PBEsol on HSE06 geometries run on diamond-cubic germanium [Fd-3m, no. 227], S_Ge-V_Ge complex, at the measured lattice, charge +1, spin 1/2, about Cs symmetry, nucleus: Ge with 3 Ge at 2.46 to 2.48 Å, with the most spin (remark: probably depends on the cell's size; sensitive to the k-mesh; rough, as it's sensitive to the k-mesh; the isotropic part lacks core polarization) finished: a_iso(⁷³Ge) = -123 MHz, anisotropic ⁷³Ge hyperfine coupling constant b (A∥ = a + 2b) = -8.81 MHz
hybrid DFT (HSE06) run on α-quartz GeO2 [P3121], Al on Ge's site, charge +1, spin 1, about C2 symmetry, nucleus: Ge with 4 O at 1.73 to 1.76 Å, 4.02 Å from the atom with the most spin, mean of 2 alike (remark: the isotropic part lacks core polarization) finished: a_iso(⁷³Ge) = 0.70 MHz, anisotropic ⁷³Ge hyperfine coupling constant b (A∥ = a + 2b) = -0.04 MHz
r²SCAN on HSE06 geometries run on zincblende Si0.5Ge0.5, Co_i center, an ordered alloy, charge 0, spin 3/2, about Td symmetry, nucleus: Ge with 4 Si at 2.40 to 2.41 Å, 4.86 Å from the atom with the most spin, mean of 4 alike (remark: the isotropic part lacks core polarization) finished: a_iso(⁷³Ge) = -9.36 MHz, anisotropic ⁷³Ge hyperfine coupling constant b (A∥ = a + 2b) = -0.18 MHz